DFT results

At the r2SCAN level, SiC (F-43m) (under a constant hydrostatic pressure of 8 GPa, in tension along [100], other stresses relaxed, stress and strain counted from the hydrostatic state) shows a shortest Si-C distance (among the unstrained crystal's neighbours, at the highest stress) of 2.08 Å and a longest Si-C distance (among the unstrained crystal's neighbours, at the highest stress) of 2.08 Å.